GGA-PBEsol run on Rb3In2I5 (C2/m, No. 12) finished: lowest zone-centre optic mode frequency (negative when imaginary) = 29.17 1/cm
r²SCAN run on Al5P2As3 (Cm, No. 8), at 6 GPa finished: lowest zone-centre optic mode frequency (negative when imaginary) = 88.13 1/cm
r²SCAN run on reidite (ZrSiO4) (I4_1/a, No. 88) finished: lowest zone-centre optic mode frequency (negative when imaginary) = 200.0 1/cm
PET-OMat-S (machine-learned potential) run on Ti8Fe2ZnCd (I4/mmm, No. 139), +1.5% uniaxial strain along [001] finished: lowest zone-centre optic mode frequency (negative when imaginary) = 98.18 1/cm
SevenNet-0+D3(BJ) (machine-learned potential) run on SiO2 (C2, No. 5), -2.4% biaxial strain in the (010) plane, other dimensions held finished: lowest zone-centre optic mode frequency (negative when imaginary) = 34.25 1/cm
MACE-MPA-0 (machine-learned potential) run on Ba2Mg2SiGe (Pmc2_1, No. 26) finished: lowest zone-centre optic mode frequency (negative when imaginary) = 56.28 1/cm
PET-OMat-S (machine-learned potential) run on AuAlS2 (C2/c) finished: lowest zone-centre optic mode frequency (negative when imaginary) = 52.63 1/cm
BEEF-vdW run on RbAgF2 (R-3m, No. 166) finished: lowest zone-centre optic mode frequency (negative when imaginary) = 63.05 1/cm
GGA-PBEsol run on Pd3Al2 (I4/mmm, No. 139) finished: lowest zone-centre optic mode frequency (negative when imaginary) = 99.62 1/cm
rVV10 run on CH4 (I-43m, No. 217), at 0.5 GPa (remark: doubtful: two programs disagree under rVV10) finished: lowest zone-centre optic mode frequency (negative when imaginary) = 198.7 1/cm
GGA-PBEsol run on Sr2PtO4 (Cmmm, No. 65) finished: lowest zone-centre optic mode frequency (negative when imaginary) = 85.22 1/cm
r²SCAN run on Ra2LaSbO6 (R-3, No. 148), +1.5% uniaxial strain along [11-20], other dimensions held (remark: doubtful) finished: lowest zone-centre optic mode frequency (negative when imaginary) = 28.76 1/cm, average electronic part of the relative permittivity = 4.062, n_avg (long-wavelength limit, mean over directions) = 2.015
r²SCAN run on FrLi3S2 (P-3m1, No. 164), +1% biaxial strain in the (10-10) plane finished: lowest zone-centre optic mode frequency (negative when imaginary) = -42.96 1/cm, average electronic part of the relative permittivity = 2.756, n_avg (long-wavelength limit, mean over directions) = 1.660
GGA-PBEsol run on YNb3Al8 (R3m) finished: lowest zone-centre optic mode frequency (negative when imaginary) = 114.3 1/cm, ρ_ph(300 K) in the ab plane = 62.58 μΩ cm, c-axis electron-phonon resistivity at 300 K = 80.20 μΩ cm, dimensionless electron–phonon coupling λ_el-ph = 0.519, conduction-electron mean free path at 300 K = 3.990 nm
HSE run on RuCoAl (Cmcm, No. 63) finished: lowest zone-centre optic mode frequency (negative when imaginary) = 126.2 1/cm
GGA-PBEsol run on YWO4 (Cmmm, No. 65), -3% biaxial strain in the (001) plane, other dimensions held finished: lowest zone-centre optic mode frequency (negative when imaginary) = -79.60 1/cm
HSE run on BaMgPO4F (C2/c) finished: lowest zone-centre optic mode frequency (negative when imaginary) = -28.21 1/cm
EAM (force field) run on Al5Ni (P4/mmm, No. 123) finished: lowest zone-centre optic mode frequency (negative when imaginary) = 82.05 1/cm
r²SCAN run on HgRhF6 (R-3, No. 148) finished: lowest zone-centre optic mode frequency (negative when imaginary) = 96.15 1/cm
GGA-PBEsol run on Mg2ScPd3 (P4/mmm, No. 123) finished: lowest zone-centre optic mode frequency (negative when imaginary) = 89.71 1/cm, ρ_ph(300 K) in the ab plane = 8.932 μΩ cm, c-axis electron-phonon resistivity at 300 K = 6.858 μΩ cm, dimensionless electron–phonon coupling λ_el-ph = 0.255, conduction-electron mean free path at 300 K = 13.20 nm
r²SCAN run on ScAl3N4 (P3m1, No. 156) finished: lowest zone-centre optic mode frequency (negative when imaginary) = 120.8 1/cm, isotropic average of the lattice thermal conductivity tensor at 300 K = 95.86 W/mK, lattice thermal conductivity perpendicular to the c axis at 300 K = 122.3 W/mK, κ_L along the c axis at 300 K = 42.96 W/mK, average κ_L at 300 K (isotopically pure) = 95.94 W/mK
BEEF-vdW run on YCo2Ge2 (I4/mmm, No. 139), -1.5% biaxial strain in the (001) plane finished: lowest zone-centre optic mode frequency (negative when imaginary) = 140.7 1/cm
r²SCAN run on RbKH2Cl4 (I422, No. 97) finished: lowest zone-centre optic mode frequency (negative when imaginary) = 49.33 1/cm, average electronic part of the relative permittivity = 2.425, n_avg (long-wavelength limit, mean over directions) = 1.557, optical birefringence (extraordinary minus ordinary) = -0.118
PET-OMat-S (machine-learned potential) run on TiPd5Zn (P4/mmm, No. 123) finished: lowest zone-centre optic mode frequency (negative when imaginary) = 93.44 1/cm
r²SCAN run on ZnGaAlS2O2 (C2, No. 5), +1% biaxial strain in the (001) plane finished: lowest zone-centre optic mode frequency (negative when imaginary) = 107.8 1/cm
r2SCAN+D4 run on CaSiF6 (Fm-3m) finished: lowest zone-centre optic mode frequency (negative when imaginary) = -41.38 1/cm, average electronic part of the relative permittivity = 1.787, n_avg (long-wavelength limit, mean over directions) = 1.337, optical birefringence (extraordinary minus ordinary) = 0.000
r2SCAN+rVV10 run on Sn2Pb2S2TeSe (Pm, No. 6), +2.4% uniaxial strain along [100], other dimensions held finished: lowest zone-centre optic mode frequency (negative when imaginary) = 26.09 1/cm
GGA-PBEsol run on Pd6Au2Zn3Cd (I4mm, No. 107) finished: lowest zone-centre optic mode frequency (negative when imaginary) = 73.54 1/cm
r2SCAN+rVV10 run on Hf3WSe5Te3 (P3m1, No. 156) finished: lowest zone-centre optic mode frequency (negative when imaginary) = 15.21 1/cm
PET-OMat-S (machine-learned potential) run on HfPdAgSn (F-43m) finished: lowest zone-centre optic mode frequency (negative when imaginary) = 92.06 1/cm
PET-MAD-S 1.6 (machine-learned potential) run on RbCdTlCl6 (P312, No. 149) finished: lowest zone-centre optic mode frequency (negative when imaginary) = 48.55 1/cm
HSE run on BaSrFe2C6 (Fm-3m, No. 225) (remark: doubtful) finished: lowest zone-centre optic mode frequency (negative when imaginary) = 90.23 1/cm